First-principles data

r2SCAN+SOC predicts that AlCuPt(11-20) surface (P-3m1, #164) (4.2 Å film) has a calculated E_gap of 0.00 eV.
HSE06 hybrid DFT predicts that HfTiGe (P-62m) has a calculated E_gap of 0.00 eV.
PBE0 predicts that I4PSb3Zn4 (Cm, #8) has a calculated E_gap of 1.69 eV.
HSE06 hybrid DFT predicts that Ir2Sc3Sn(1 0 1) surface (P4/mmm, #123) (9.0 Å film) has a calculated E_gap of 0.00 eV.
LDA (VWN) gives CuTi2W (P4/mmm, #123) a calculated E_gap of 0.00 eV.
SCAN+rVV10 predicts that Co2MoNi(1 0 0) surface (I-4m2, #119) (3.5 Å film) (remark: doubtful) has a calculated E_gap of 0.00 eV.
r2SCAN+rVV10 predicts that FeOsSnZr (P-43m, #215) has a calculated E_gap of 0.15 eV.
GGA-PBEsol predicts that Hf3Si(1 0 0) surface (I4/mmm, #139) (6.2 Å film) has a calculated E_gap of 0.00 eV.